Computed values

crystal & symmetry & system & functional & remark & result \\
\hline
Mn$_{3}$NiN & P4/mmm & under uniaxial strain of -1% in the [110] direction & GGA-PBE & - & net magnetization 0.9 μB per atom \\
SrFe$_{2}$PbO$_{6}$ & P4/mmm & - & GGA-PBEsol & doubtful: it includes the strain energy of another functional's geometry & E$_{f}$ -1.7 eV atom⁻¹ \\